DFT results

## orthorhombic Mg₂Cu₂Au₃ (space group Cmmm)
DFT (r2SCAN) results
Cu 3d electron count per atom (filled states): 9.8
band center ε_3d − E_F of occupied Cu states: -2.67 eV
Au 5d electron count per atom (filled states): 9.8
band center ε_5d − E_F of occupied Au states: -5.00 eV

## triclinic MgMn₂(PO₄)₂ (space group P1)
r2SCAN+U results
Mn 3d electron count per atom (filled states): 5.2
mean energy of the filled manganese 3d states measured from the valence band edge: -2.21 eV
P 3p electron count per atom (filled states): 1.0
mean energy of the filled phosphorus 3p states measured from the valence band edge: -6.07 eV
O 2p electron count per atom (filled states): 5.1
mean energy of the filled oxygen 2p states measured from the valence band edge: -3.84 eV

## rhombohedral Ba₂SrSbO₆ (space group R3̄)
DFT (r2SCAN) results
Ba 5p electron count per atom (filled states): 5.9
band center ε_5p − E_F of occupied Ba states: -10.65 eV
Sb 5s electron count per atom (filled states): 0.6
band center ε_5s − E_F of occupied Sb states: -6.75 eV
Sb 5p electron count per atom (filled states): 1.0
band center ε_5p − E_F of occupied Sb states: -3.62 eV

## WMo3Se4S4 (space group P-6m2)
r2SCAN+rVV10 results
S 3p electron count per atom (filled states): 4.3
mean energy of the filled sulfur 3p states measured from the valence band edge: -4.10 eV

## tetragonal La₂MgNi₃Ga₄ (space group P4̄m2)
DFT (r2SCAN) results
La 5d electron count per atom (filled states): 2.2
band center ε_5d − E_F of occupied La states: -2.31 eV
La 4f electron count per atom (filled states): 0.2
band center ε_4f − E_F of occupied La states: -1.46 eV
Ni 3d electron count per atom (filled states): 8.9
band center ε_3d − E_F of occupied Ni states: -1.65 eV

## tetragonal Ag₂AuSn (space group I4̄m2)
DFT (r2SCAN) results
Sn 5p electron count per atom (filled states): 3.1
band center ε_5p − E_F of occupied Sn states: -3.75 eV

## tetragonal Nb₅PdPt₄ (space group P4/mmm)
DFT (r2SCAN) results
Nb 4d electron count per atom (filled states): 4.2
band center ε_4d − E_F of occupied Nb states: -2.50 eV
Pd 4d electron count per atom (filled states): 9.1
band center ε_4d − E_F of occupied Pd states: -3.73 eV
Pt 5d electron count per atom (filled states): 8.8
band center ε_5d − E_F of occupied Pt states: -4.23 eV

## In3VO6 (space group R-3)
r2SCAN+U results
In 5s electron count per atom (filled states): 0.5
mean energy of the filled indium 5s states measured from the valence band edge: -6.58 eV
In 5p electron count per atom (filled states): 0.7
mean energy of the filled indium 5p states measured from the valence band edge: -4.86 eV
V 3d electron count per atom (filled states): 3.0
mean energy of the filled vanadium 3d states measured from the valence band edge: -2.21 eV

## tetragonal BaRhGe₃ (space group I4mm)
DFT (r2SCAN) results
Ge 4p electron count per atom (filled states): 2.8
band center ε_4p − E_F of occupied Ge states: -2.92 eV

## tetragonal BaIn₄ (space group I4/mmm)
DFT (r2SCAN) results
Ba 5p electron count per atom (filled states): 6.0
band center ε_5p − E_F of occupied Ba states: -14.39 eV
In 5s electron count per atom (filled states): 1.1
band center ε_5s − E_F of occupied In states: -5.75 eV
In 5p electron count per atom (filled states): 2.2
band center ε_5p − E_F of occupied In states: -2.92 eV

## Er5Si3C (space group P63/mcm)
DFT (r2SCAN) results
Er 5d electron count per atom (filled states): 2.0
Si 3p electron count per atom (filled states): 3.1
band center ε_3p − E_F of occupied Si states: -1.89 eV
C 2p electron count per atom (filled states): 3.2
band center ε_2p − E_F of occupied C states: -1.78 eV

## orthorhombic Ag₂Au₃Al (space group Cmmm)
DFT (r2SCAN) results
Ag 4d electron count per atom (filled states): 9.9
band center ε_4d − E_F of occupied Ag states: -4.69 eV
Au 5d electron count per atom (filled states): 9.7
band center ε_5d − E_F of occupied Au states: -4.95 eV
Al 3p electron count per atom (filled states): 2.5
band center ε_3p − E_F of occupied Al states: -4.64 eV

## LaRh2ZnSi (space group P4/nmm)
DFT (r2SCAN) results
Zn 3d electron count per atom (filled states): 10
band center ε_3d − E_F of occupied Zn states: -7.40 eV
Si 3p electron count per atom (filled states): 2.7
band center ε_3p − E_F of occupied Si states: -3.74 eV

## AuSb2Xe2F12 (space group P-1)
r2SCAN+rVV10 results
Au 5d electron count per atom (filled states): 9.3
mean energy of the filled gold 5d states measured from the valence band edge: -2.42 eV
Sb 5s electron count per atom (filled states): 0.6
mean energy of the filled antimony 5s states measured from the valence band edge: -8.45 eV
Sb 5p electron count per atom (filled states): 0.8
mean energy of the filled antimony 5p states measured from the valence band edge: -5.11 eV

## tetragonal YPd₅P (space group P4/mmm)
DFT (r2SCAN) results
Y 4d electron count per atom (filled states): 2.0
band center ε_4d − E_F of occupied Y states: -3.26 eV
Pd 4d electron count per atom (filled states): 9.2
band center ε_4d − E_F of occupied Pd states: -3.43 eV
P 3p electron count per atom (filled states): 3.5
band center ε_3p − E_F of occupied P states: -5.35 eV

## orthorhombic MgZr (space group Pmmn)
DFT (r2SCAN) results
Zr 4d electron count per atom (filled states): 3.3
band center ε_4d − E_F of occupied Zr states: -1.32 eV

## cubic Rb₄CePa₃O₁₂ (space group Im3̄m)
DFT (r2SCAN) results
Rb 4p electron count per atom (filled states): 5.9
band center ε_4p − E_F of occupied Rb states: -8.82 eV
Ce 5d electron count per atom (filled states): 1.4
band center ε_5d − E_F of occupied Ce states: -2.25 eV
Ce 4f electron count per atom (filled states): 0.9
band center ε_4f − E_F of occupied Ce states: -0.98 eV

## hexagonal Y₂Cu₃Ga₆ (space group P6̄2m)
DFT (r2SCAN) results
Y 4d electron count per atom (filled states): 2.1
band center ε_4d − E_F of occupied Y states: -2.43 eV
Cu 3d electron count per atom (filled states): 9.7
band center ε_3d − E_F of occupied Cu states: -3.62 eV
Ga 4s electron count per atom (filled states): 1.1
band center ε_4s − E_F of occupied Ga states: -6.52 eV

## monoclinic CuMgScS₃ (space group P2₁/m)
DFT (r2SCAN) results
Cu 3d electron count per atom (filled states): 9.7
mean energy of the filled copper 3d states measured from the valence band edge: -2.64 eV
Sc 3d electron count per atom (filled states): 1.7
S 3p electron count per atom (filled states): 5.0
mean energy of the filled sulfur 3p states measured from the valence band edge: -3.60 eV

## rhombohedral Zr₃Ni₈Pt (space group R3m)
DFT (r2SCAN) results
Zr 4d electron count per atom (filled states): 3.2
band center ε_4d − E_F of occupied Zr states: -2.84 eV
Ni 3d electron count per atom (filled states): 8.8
band center ε_3d − E_F of occupied Ni states: -2.11 eV
Pt 5d electron count per atom (filled states): 9.0
band center ε_5d − E_F of occupied Pt states: -3.48 eV

## hexagonal YbPdPb (space group P6̄2m)
DFT (r2SCAN) results
Pb 6s electron count per atom (filled states): 1.4
band center ε_6s − E_F of occupied Pb states: -9.02 eV
Pb 6p electron count per atom (filled states): 2.6
band center ε_6p − E_F of occupied Pb states: -2.61 eV

## BaSc4Si5O17 (space group P21/m)
DFT (r2SCAN) results
Ba 5p electron count per atom (filled states): 5.9
mean energy of the filled barium 5p states measured from the valence band edge: -10.04 eV
Sc 3d electron count per atom (filled states): 1.1
mean energy of the filled scandium 3d states measured from the valence band edge: -2.72 eV
Si 3p electron count per atom (filled states): 0.9
mean energy of the filled silicon 3p states measured from the valence band edge: -4.05 eV

## NaReH2Cl8 (space group P-1)
r2SCAN+rVV10 results
Re 5d electron count per atom (filled states): 4.8
mean energy of the filled rhenium 5d states measured from the valence band edge: -3.81 eV
H 1s electron count per atom (filled states): 0.4
mean energy of the filled hydrogen 1s states measured from the valence band edge: -6.06 eV
Cl 3p electron count per atom (filled states): 5.3
mean energy of the filled chlorine 3p states measured from the valence band edge: -2.78 eV

## Na2CrMoO4 (space group P2/m)
r2SCAN+U results
Cr 3d electron count per atom (filled states): 4.1
mean energy of the filled chromium 3d states measured from the valence band edge: -2.58 eV
Mo 4d electron count per atom (filled states): 4.1
mean energy of the filled molybdenum 4d states measured from the valence band edge: -2.75 eV
O 2p electron count per atom (filled states): 5.1
mean energy of the filled oxygen 2p states measured from the valence band edge: -3.69 eV

## LiAu3TiTe4 (space group P-43m)
r2SCAN+rVV10 results
Te 5p electron count per atom (filled states): 4.6
mean energy of the filled tellurium 5p states measured from the valence band edge: -3.29 eV

## VF3·2H2O (space group P21/c)
r2SCAN+U+rVV10 results
F 2p electron count per atom (filled states): 5.6
mean energy of the filled fluorine 2p states measured from the valence band edge: -4.78 eV

## monoclinic PtCu₂ (space group C2/m)
DFT (r2SCAN) results
Pt 5d electron count per atom (filled states): 9.2
band center ε_5d − E_F of occupied Pt states: -3.10 eV
Cu 3d electron count per atom (filled states): 9.8
band center ε_3d − E_F of occupied Cu states: -2.50 eV

## monoclinic TiNbTe₄ (space group C2/m)
r2SCAN+rVV10 results
Te 5p electron count per atom (filled states): 4.3
band center ε_5p − E_F of occupied Te states: -3.06 eV

## monoclinic KMnH₂BP₂O₉ (space group P2₁/c)
r2SCAN+U results
K 3p electron count per atom (filled states): 6.0
mean energy of the filled potassium 3p states measured from the valence band edge: -12.16 eV
Mn 3d electron count per atom (filled states): 5.2
mean energy of the filled manganese 3d states measured from the valence band edge: -1.84 eV
H 1s electron count per atom (filled states): 0.4
mean energy of the filled hydrogen 1s states measured from the valence band edge: -8.24 eV

## NaInSnBr4 (space group P21/m)
r2SCAN+rVV10 results
Br 4p electron count per atom (filled states): 5.4
mean energy of the filled bromine 4p states measured from the valence band edge: -2.04 eV

## monoclinic Pt₈AuB₅ (space group C2/m)
DFT (r2SCAN) results
Pt 5d electron count per atom (filled states): 8.8
band center ε_5d − E_F of occupied Pt states: -4.34 eV
Au 5d electron count per atom (filled states): 9.7
band center ε_5d − E_F of occupied Au states: -4.07 eV
B 2p electron count per atom (filled states): 2.5
band center ε_2p − E_F of occupied B states: -5.83 eV

## monoclinic Gd₅O₄(TeO₃)₂I₃ (space group C2/m)
DFT (r2SCAN) results
Gd 5d electron count per atom (filled states): 1.2
mean energy of the filled gadolinium 5d states measured from the valence band edge: -3.19 eV
Gd 4f electron count per atom (filled states): 7.1
mean energy of the filled gadolinium 4f states measured from the valence band edge: -3.35 eV
Te 5s electron count per atom (filled states): 1.3
mean energy of the filled tellurium 5s states measured from the valence band edge: -9.11 eV